Calculations on Nb₂CSe₂ (space group R3̄m) with r²SCAN+rVV10 yield a mean Bader basin volume (Nb) of 12.0 Å³, a mean Bader basin volume (C) of 12.2 Å³ and a mean Bader basin volume (Se) of 25.6 Å³.
Calculations on LaCo₉Si₄ (space group I4/mcm) with r²SCAN yield a mean Bader basin volume (La) of 18.9 Å³, a mean Bader basin volume (Co) of 11.6 Å³ and a mean Bader basin volume (Si) of 12.5 Å³.
With r²SCAN, we obtain for Ga3Al8 (space group C2/m) a mean Bader basin volume (Ga) of 19.4 Å³ and a mean Bader basin volume (Al) of 15.0 Å³.
With r²SCAN, we obtain for KLiMoO₄·H₂O (space group Pbca) a mean Bader basin volume (K) of 20.1 Å³, a mean Bader basin volume (Li) of 3.0 Å³, a mean Bader basin volume (Mo) of 11.2 Å³, a mean Bader basin volume (O) of 18.5 Å³ and a mean Bader basin volume (H) of 1.6 Å³.